First-principles data

- parallel bilayer of CdI2-type PbCl2 on InSe in AbbA CaB stacking, stacking notation starts at the bottom, capitals mark anions, common in-plane lattice imposed on the layers: optB86b-vdW (remark: not checked against measurements; sensitive to the choice of valence shells) energy relative to AbbA BcA stacking -7.83 meV per unit cell, interlayer spacing between the facing atomic planes 2.901 Å
- the gas-phase dissociation BiF4 → BiF3 + F: PBE0-D3(BJ)//ωB97X-D3(BJ) (remark: not checked against measurements) bond dissociation energy at 0 K 1.05 eV
- polar orthorhombic (Pca21) ZrO₂ with 6.25% Ge on the cation sites, the dopants filling adjacent cation planes in turn, normal to the b axis, no external stress, supercell composition Zr₃₀Ge₂O₆₄: DFT-LDA (remark: linear only in small fields; functionals disagree widely) mean static permittivity (at fixed strain) 26.9, static permittivity along the long axis a (at fixed strain) 20.8, static permittivity along b (at fixed strain) 27.6, static permittivity along the polar axis c (at fixed strain) 32.2
- O-deficient, Nd-doped monoclinic ZrO₂ (P21/c), 6.25% of cation sites holding Nd and 1.56% of O sites empty for charge neutrality, σ = 0, single SQS configuration, Zr₃₀Nd₂O₆₃: r²SCAN+rVV10 effective coordination number of Nd 6.3, mean bond length of Nd 2.322 Å, effective coordination number of Zr 6.6, mean bond length of Zr 2.142 Å, effective coordination number of O 3.4, mean bond length of O 2.148 Å
- Sc_Ga + V_N complex at the (213̄0)-plane 180° domain wall in wurtzite GaN, IDB* inversion domain boundary, kinks every 2½ unit cells, wall step by motion of these kinks, defect charge +1, positions (0.333, 0.667, 0) and (-0.333, 0.333, 0) in units of the nonpolar parent's lattice vectors, 1 defect per 87 Å² of wall: PBEsol on r²SCAN+rVV10 geometries (remark: not checked against measurements; uncorrected for its images' field, which can attract the wall) binding energy to the wall (positive if they attract) 0.452 eV, size of its energy difference between the two domains 0.001 eV
- CH2NH adsorbed on Co/Si-terminated CoSi(100): rev-vdW-DF2 shortest bond from adsorbate C to surface Co 2.00 Å, shortest bond from adsorbate N to surface Si 1.86 Å, shortest bond from adsorbate N to surface Co 2.00 Å, C-H bond length within the adsorbate 1.09 Å, C-N bond length within the adsorbate 1.40 Å, N-H bond length within the adsorbate 1.03 Å
- a-AlOF, reaction Al(OCH3)* + 2 F* → Al vacancy + AlF2(OCH3)(g) at a top Al atom (originally bonded to 4 F and 2 O), restructured surface, 1.39 nm² supercell: r²SCAN+rVV10 (remark: not checked against measurements; one site of one small amorphous model) desorption energy of the etch product 5.98 eV
- vacuum-separated ZrO₂ (111) slab containing 10 cation planes and constructed from the non-centrosymmetric orthorhombic structure (space group Pca2_1), c as the polar axis, unpassivated: one-shot HSE06 on r²SCAN+rVV10 orbitals and geometries (remark: not checked against measurements; the k-mesh can miss a band edge) electron affinity (from the bulk band edge, polarization's positive face) 0.90 eV, electron affinity (from the bulk band edge, polarization's negative face) 4.20 eV
- amorphous SiO₂ with 4.1×10¹⁴ OH/cm², reaction C3H9Si* + H2 → C3H10Si + H* at a full inhibitor layer of hexamethyldisilazane (bound by SiMe3(NHSiMe3) + H* → SiC3H9* + SiC3H11N; 2.8 per nm²), lateral cell area 1.45 nm², under 10 Pa of gas: transition-state theory on HSE06-D3(BJ)//r²SCAN+rVV10 (remark: r2SCAN+rVV10 missed its lab check on layers' densities and losses; one patch of a glass that a learned potential made; the slab has a lower form) Arrhenius activation energy of the reaction from the adsorbed state (250 °C) 2.46 eV, log10 of the rate constant of the reaction from the adsorbed state in s⁻¹ (250 °C) -14.6, log10 of the reverse rate constant in s⁻¹ (250 °C) -3.8, log10 of the rate constant of desorption of the gaseous product in s⁻¹ (250 °C) 12.7, log10 of the reaction probability per collision (250 °C) -26.2
- excess fluorine atom in a-TiSi, in one cell, at the highest saddle of the easiest endless path, with nearby atoms Si 1.93, Ti 2.13, Ti 2.37, Ti 2.54 Å away, without zero-point energy: r2SCAN meta-GGA (remark: not checked against measurements; for H in metallic glasses such barriers are mostly above the measured ones; a learned potential made the glass) activation energy of permeation (per atom, from F2 gas) -1.30 eV
- HfAl₂O₅ (amorphous), one H2O molecule, guest stationary in the most stable position of one cell, its centre 1.98 Å from the nearest atom of the empty glass, nearest guest–host pair H–O at 1.50 Å: r²SCAN+rVV10 (remark: a learned potential made the glass; for the intact gas, which may also react with the glass) Bader charge of the molecule -0.08 e, longest bond length in the molecule 1.014 Å, largest displacement of an atom of the glass 0.52 Å, strain energy of the glass 1.30 eV
- alpha-Ga2O3 [R-3c], Mn on Ga's site: r²SCAN with HSE06 band edges (remark: less sure for a partly filled d or f shell; the host's gap may be too narrow; this method missed its lab check) transition level above valence band (+1/0) 3.04 eV, transition level below conduction band (+1/0) 1.60 eV, transition level above valence band (0/-1) 3.75 eV, transition level below conduction band (0/-1) 0.89 eV
- clean NiAl(110) surface, surface Al atom (bonded to 6 Ni and 2 Al, and to F and N of the adsorbate; 0.3 Å above the adsorbate-free surface's top heavy atom) beside reacted NF3 (split into N (on Al and Ni) and 3 × F (on Al)), adsorbate coverage of 1.08 per nm²: RPBE ΔSCF on r²SCAN+rVV10 geometries (remark: its lab check passed, but had no case like this; its calibration, in a metal, may not carry over; other products may be lower) core-level Al 2p3/2 binding energy (from the Fermi level, calibrated to one measured line) 73.15 eV
- the gas-phase dissociation SiCl(OH)3⁺ → SiCl(OH)2⁺ + OH: ωB97M-V//ωB97X-D3(BJ) (remark: not checked against measurements) dissociation energy at 0 K 1.84 eV
- the reaction Ru(CH2CHCHCH2)(CO)* → Ru(CH2CHCHCH2)* + CO* on Ru(0001): harmonic transition-state theory on r²SCAN+rVV10//rev-vdW-DF2 (remark: the same calculation in rev-vdW-DF2 missed its lab check on barriers) log10 of the forward rate constant in s⁻¹ (200 °C) 3.7, log10 of the forward rate constant in s⁻¹ (300 °C) 5.4, log10 of the forward rate constant in s⁻¹ (400 °C) 6.6, log10 of the backward rate constant in s⁻¹ (300 °C, per site at unit coverages) 6.2
- Ge–Si hydrolysis (cluster: GeH(GeH₃)₂-SiH₃, model for: SiGe, reagent and solvent: water), 3 additional explicit water molecules, pure water, direct pathway without an adduct, not the lowest path found: r²SCAN-D4/SMD//B3LYP-D4 (remark: this method missed its lab check; ωB97M-V's barriers for Ge and SiGe are far above those from measured etch rates) Gibbs energy barrier at 25 °C (largest rise from the reactants or any minimum reached first) 195.9 kJ/mol
- the gas-phase dissociative electron attachment e⁻ + InMe(OH)2 → In(OH)2 + CH3⁻: CCSD(T)//ωB97X-D3(BJ) (remark: not checked against measurements) thermochemical threshold energy at 0 K 2.64 eV
- single Ta adatom on the Si/Ta-terminated surface of the CuAl₂-type Ta₂Si(101) slab, unreconstructed surface, lowest-energy termination: RPBE (remark: not checked against measurements; its lowest form is Ta on Si's site plus Si adatom; this ideal face wouldn't be stable in equilibrium) effective formation energy (against the bulk, stoichiometric crystal at 300 °C) 0.29 eV
- gaseous PbI3, name: lead triiodide: ωB97X-D3(BJ) Hirshfeld charge on the Pb atom 0.35 e, Hirshfeld charge on each I atom -0.12 e, Hirshfeld spin population on the Pb atom 0.30, Hirshfeld spin population on each I atom 0.23
- the reaction Ti(CH3CH(CH3)OH)N* → TiN* + CH3CH(CH3)OH* on N/Ti-terminated TiN(100): RPBE//rev-vdW-DF2 (remark: this method puts whole depositions too far uphill) reaction energy (each species adsorbed separately) 0.55 eV
- metal-ferroelectric-metal stack of (111)-oriented Pca2_1 Hf₀.₅Zr₀.₅O₂ and Rh(111) electrodes at zero bias, 6 cation planes thick, ordered alloy, fcc Rh strained to fit the film, abrupt single-domain model, polarization counted from cubic fluorite, polarized from bottom to top, with one O vacancy in the outermost layer at the top interface, one per 45 Å², neutral cell: RPBE on r²SCAN+rVV10 geometries (remark: not checked against measurements) vacancy formation energy (relative to O2 at 0 K, uncorrected) 2.89 eV
- the reaction RhCl(PF3)2* + B* → Rh(PF3)2* + BCl* on Rh(211): harmonic transition-state theory on RPBE//rev-vdW-DF2 (remark: the barrier may be far too high, as the path may not begin at the reactant's lowest pose; the path may not begin at the reactant's pose) log10 of the backward rate constant in s⁻¹ (300 °C, per site at unit coverages) -2.1
- C [Fd3̄m], Ar interstitial: G₀W₀@r²SCAN + r²SCAN relaxation energies (remark: the carriers may be the host's own; a lower state may be missing; an unsure finite-size correction; the host's gap may be too narrow; not converged with the cell's size; not checked against measurements) transition level above valence band (+2/+1) 1.10 eV
- the reaction SiCl2F* → SiClF* + Cl* on Si-terminated C54-TiSi2(111): rev-vdW-DF2 (remark: this method missed its lab check; the saddle has no imaginary mode on a rigid slab) activation barrier from the adsorbed reactant 0.23 eV
- the aqueous reaction HF + SiF3(GeH3) → SiF4 + GeH4, undissociated molecules at 1 mol/L in pure water, no explicit solvent: LC-ωPBE-D3(BJ)/SMD//B3LYP-D4 (remark: checked against only a few measurements; the continuum hydrates HF too weakly) Gibbs energy of reaction at 25 °C -102.7 kJ/mol
- first transition state in the aqueous cleavage of the In-O bond of In(OH)2(H2O)-OSn(OH)3 (a cluster model of an oxide of In, Ga, Zn or Sn, such as IGZO or ITO) by H2O2 (keeping its O-O bond), 3 further explicit waters, etchant at 1 mol/L, a path on which the metal first binds the new group; at this point: In-O forms: B3LYP-D4/C-PCM In-O distance (bond to the leaving group) 2.150 Å, magnitude of the imaginary frequency 84 cm-1, In-O distance (forming bond) 2.884 Å, angle between the forming bond and the bond to the leaving group 74 degrees
- amorphous oxide of In and Ga in the atomic ratio 2:1, metal atom (of those within 4 Å) whose 1s level changes most at an O vacancy (charge +2): HSE06 ΔSCF on r²SCAN geometries (remark: not checked against measurements; a learned potential made the glass; without the cell's charged background, about 0.2 eV higher per unit of positive charge; some sites aren't minima in HSE06; some sites include a lasting rearrangement of the glass) core-level Ga 2p binding-energy shift (relative to its element's mean in the defect-free film, mean over 4 sites where that is Ga) 0.34 eV, core-level Ga 2p binding-energy shift (relative to its element's mean in the defect-free film, lowest of 4 sites where that is Ga) -0.16 eV, core-level Ga 2p binding-energy shift (relative to its element's mean in the defect-free film, highest of 4 sites where that is Ga) 0.70 eV
- an isolated pair of neutral Cd and Pt atoms, lowest electronic state found, head-on collision, by centre-of-mass energy: scalar-relativistic LDA (remark: not checked against measurements; lacks spin-orbit coupling, which matters here) distance of closest approach (at 1 eV) 1.956 Å, distance of closest approach (at 3 eV) 1.874 Å, distance of closest approach (at 10 eV) 1.711 Å, distance of closest approach (at 30 eV) 1.503 Å, distance of closest approach (at 100 eV) 1.240 Å
- t-ZrO₂:Ba (P42/nmc) with 6.25% Ba on the cation sublattice and 3.12% charge-compensating V_O on the O sublattice, lattice-matched to the polar phase's (111) plane under 0% biaxial strain, own minimum-energy orientation, cation disorder from a single Zr₃₀Ba₂O₆₂ SQS: r²SCAN+rVV10 (remark: the tetragonal cell is distorted, and is tetragonal only on average) density 6.064 g/cm³, effective polar phonon frequency 248 cm-1
- reaction HfCl₃(NCO)(g) → HfCl₂(NCO)(g) + Cl(g): ωB97M-V//ωB97X-D3(BJ) (remark: not checked against measurements) bond dissociation energy at 0 K 5.28 eV
- nitrogen substituting for oxygen in amorphous indium gallium zinc oxide (In:Ga:Zn = 5:1:3), first shell of the O site before the defect is introduced: Ga at 1.88 Å, In at 2.16, 2.18 and 2.23 Å: r2SCAN meta-GGA (remark: a learned potential made the glass; not checked against measurements, and a related check on crystals missed; the RPA puts such levels lower in energy; one site in one model) transition level below conduction band (+1/-1) 0.33 eV
- Si-terminated fluorite CoSi2(111) / C11b MoSi2(110) junction, bottom-to-top order, commensurate at 4:3 surface unit cells, ≤2.2% strain, close-packed directions aligned: r²SCAN + Landauer transport (remark: this method missed its lab check on sharp joins of pure metals; an idealized interface; sensitive to the cell, as the crystal has few channels; a lower structure may exist) specific resistance 9.68 fΩ m², mean electron reflection probability (incident from the lower CoSi2) 91.6 %, mean electron reflection probability (incident from the upper MoSi2) 40.0 %, Landauer conductance per area 0.06800 ×10¹⁵ S/m²